Compound	Symmetry	System	Functional	Remark	Result
Cd2Zn5HgS2Te6	Amm2, #38	-	DFT (r2SCAN)	-	average distance from Zn to its 4 nearest neighbors 2.599 Å
CaIr2Zn4	I4/mmm, #139	neutral Ir vacancy defect, 28-site supercell	DFT (r2SCAN)	-	mean outward NN displacement Δr around the defect -0.014 Å; maximum host-atom displacement 0.051 Å
Ca5AuZn4	P4/mmm, #123	neutral Ca vacancy defect (site 2 of 3), 40-site supercell	DFT (r2SCAN)	-	near-Fermi-level density of states (DOS, window half-width ≈ 0.4 eV) 0.654 states/eV per atom
BaAl4O7	P6_3/m, #176	-	DFT (LDA)	-	calculated energy gap 4.60 eV
Cd3HgS2Se2	R3m	(11-20) surface, 6.3 Å film	DFT (LDA)	-	ionization potential (IP) 5.79 eV
PdP2S6	C2, #5	-	v2-sregTM	-	m_e* 0.73 m₀
(11-20) In3Al2N2P3 surface	R3m, #160	5.7 Å thick film	DFT (r2SCAN)	-	ionization potential (IP) 5.45 eV
ScNiF5	C2/c, #15	neutral He interstitial defect, 28-site supercell	r2SCAN+rVV10	not the ground state	total spin magnetic moment of the cell 8 μB; largest local magnetic moment (spin contribution) 1.763 μB